Calculated properties

Si, Au_Si–In_Si complex, charge -1, spin 1/2, about Cs symmetry, nucleus: Si with 3 Si at 2.32 to 2.36 Å and 1 Au at 2.38 Å, with the most spin, mean of 2 alike by r2SCAN on HSE06 geometries → net spin on the atom (in its Voronoi cell) 0.176 electrons
4H-SiC, Sc_Si–F_i complex, 4H polytype, charge -1, spin 1/2, on the quasi-cubic site of Si, about C1 symmetry, nucleus: Sc with 1 F at 2.11 Å and 4 C at 2.11 to 2.26 Å, part of the defect, 2.26 Å from the atom with the most spin by PBEsol on HSE06 geometries (remark: this charge is never the stable one) → net spin on the atom (in its Voronoi cell) 0.097 electrons
monoclinic HfO2, F_O–Lu_Hf complex, charge +1, spin 1/2, on the O site with 3 Hf at a mean 2.08 Å, about C1 symmetry, nucleus: F with 2 Hf at 2.11 to 2.27 Å and 1 Lu at 2.22 Å, part of the defect, 2.8 Å from the atom with the most spin by PBEsol on HSE06 geometries → net spin on the atom (in its Voronoi cell) 0.001 electrons